| Crystal | Symmetry | Case | Method | Remark | Result |
|---|---|---|---|---|---|
| YFeSi | No. 129 | - | SevenNet-l3i5 (machine-learned potential) | - | minimum optical phonon frequency ω_min at the Γ point (imaginary modes negative) 134.8 cm^-1 |
| Co4Si | I4/m | -1% uniaxial strain along [001] | DFT-r2SCAN | - | avg. transverse strain εT 0.363 % |
| TiNbO₄ | No. 65 | - | DFT-r2SCAN | - | average DOS within approximately ±0.4 eV of the Fermi level 0.526 states/eV per atom; frequency of the highest optical mode at Γ in the computed cell 660.2 cm^-1 |
| Zr₂PdPt₃Al₂ | No. 156 | - | MACE-MPA-0 (machine-learned potential) | - | Hill-averaged shear modulus GH 65.77 GPa; Young's modulus (Voigt–Reuss–Hill average) 175.2 GPa; stiffness matrix element C11 252.6 GPa; stiffness matrix element C12 141.0 GPa; stiffness matrix element C13 108.2 GPa; stiffness matrix element C33 348.5 GPa |
| CuSnPTe | No. 160 | - | PET-MAD-S 1.6 (machine-learned potential) | - | minimum optical phonon frequency ω_min at the Γ point (imaginary modes negative) 41.27 cm^-1 |
| TaNbRu₄Co₂ | No. 139 | - | SevenNet-0 (machine-learned potential) | - | bulk modulus B 249 GPa |
| NaTlSe₂ | No. 187 | - | WC | without LO-TO splitting | maximum zone-center phonon frequency (no LO-TO splitting) 182 cm^-1 |
| Rb₂SeCl₄IBr | No. 107 | - | rSCAN | - | volume 31.8 Å³/atom |